DFT results

Q: What does r²SCAN+rVV10 give for the etch step (*O)3SiF + COF2(g) → (*O)2SiF2 + *OCOF (COF2 breaking the Si-O back bond) on non-crystalline SiO$_{2}$ bearing 4.1 fluorine atoms per nm² (Si center, neighbors before reaction F (1.56 Å), O (1.61 Å), O (1.62 Å) and O (1.64 Å), scission of the 1.64 Å bond, 1.45 nm² cell) (remark: one edge is a state of the slab's back; one patch of a glass that a learned potential made; one site of one small amorphous model; the surface is metastable, as it has a lower form)?
A: The vacuum-aligned HOMO level of the starting slab is -8.84 eV and the lowest unoccupied orbital energy of the initial slab on the absolute vacuum scale is -2.35 eV.

Task: estimate the r²SCAN+rVV10 result for the etch step *Zn + *OH + HBr(g) → *Zn-Br + H2O(g) (HBr turning OH into H2O) on hydroxylated wurtzite ZnO(10-10), with 3.0 terminal OH, 3.0 bridging OH and 3.0 H2O per nm² (1.34 nm² supercell).
Answer: vacuum-aligned HOMO level of the starting slab -5.85 eV, lowest unoccupied orbital energy of the initial slab on the absolute vacuum scale -4.08 eV, highest occupied energy level of the slab relative to vacuum after the reaction step and removal of any gaseous product -6.21 eV and slab LUMO energy vs. vacuum after reaction, with any gas-phase product removed -4.43 eV